DFT results

Q: What does r2SCAN+rVV10 give for KSn(SO4)F (P-1)?
A: The ρ is 3.58 g/cm3, the ΔE vs. competing phases is 74 meV/atom and the E_coh is 4.42 eV atom⁻¹.

Q: What does r2SCAN give for SrCu2Ga2 (I4/mmm)?
A: The ρ is 6.25 g/cm3, the ΔE vs. competing phases is 87 meV/atom, the E_coh is 3.33 eV atom⁻¹ and the DOS(EF) is 0.44 per eV per atom.

Q: What does r2SCAN give for orthorhombic copper germanide Cu3Ge (Pnma, orthorhombic) (ISPIN = 1)?
A: The ρ is 8.72 g/cm3, the E_coh is 3.82 eV atom⁻¹ and the DOS(EF) is 0.252 per eV per atom.

Task: estimate the r2SCAN result for monoclinic thorium titanium oxide ThTiO4 (P2_1/c, monoclinic).
Answer: ρ 7.56 g/cm3, ΔE vs. competing phases 37 meV/atom and E_coh 7.39 eV atom⁻¹

Q: What does r2SCAN give for Sc9B4C3 (R-3m)?
A: The ρ is 3.30 g/cm3, the E_coh is 5.87 eV atom⁻¹ and the DOS(EF) is 0.533 per eV per atom.

Q: What does r2SCAN give for BaMoO4 (P-6)?
A: The ρ is 4.04 g/cm3, the ΔE vs. competing phases is 158 meV/atom and the E_coh is 5.77 eV atom⁻¹.
When BaMoO4 (scheelite, I41/a) is measured, the density is 4.975 g/cm³.

Task: estimate the r2SCAN+rVV10 result for NaCuHfS3 (Cmcm).
Answer: ρ 5.29 g/cm3, ΔE vs. competing phases -32 meV/atom and E_coh 4.93 eV atom⁻¹

Q: What does r2SCAN+rVV10 give for trigonal rubidium gold telluride RbAu3Te2 (P-3m1, trigonal)?
A: The ρ is 8.07 g/cm3, the ΔE vs. competing phases is 60 meV/atom and the E_coh is 3.22 eV atom⁻¹.